First-principles data

| Formula | System | Functional | Remark | Average interatomic distance in the bonds that stretch [angstrom] |
|---|---|---|---|---|
| otherwise H-passivated (110) surface of Si | band of the Ge-Si stretch of SiH3 bonded to Ge (mixed with the motion of the slab's own bonds; one mode per cell) at the reacting site before the step SiH3* → SiH* + H2(g) (at two bonded surface atoms (Ge-SiH3 and Ge-H)), A_cell = 1.3 nm² | DFT (PBEsol) | - | 2.391 |
| α-cristobalite SiO2(101) with 4.9 NH2 per nm² | band of the antisymmetric N-H stretch of hydrogen-bonded NH2 bonded to Si (one mode per cell) at the reacting site after the step N-H* + Hf(NEtMe)4 → N-Hf(NEtMe)3* + HNEtMe, 1.6 nm² cell | DFT (PBEsol) | one of several forms of this termination; the product may have lower forms | 1.029 |
| β-Si3N4(0001) with NH2 and NH coverages of 6.0 and 6.0 nm⁻² | band of the Si-N stretch of NH2 bonded to Hf and Si (mixed with the motion of the slab's own bonds; 4 modes per cell) at the reacting site after the step N-HfCl3* + NH3 → N-HfCl2(NH2)* + HCl (earlier: HfCl4 binds at N-H and loses Cl as HCl), A_cell = 1.5 nm² | DFT (PBEsol) | the product may have lower forms | 1.762 |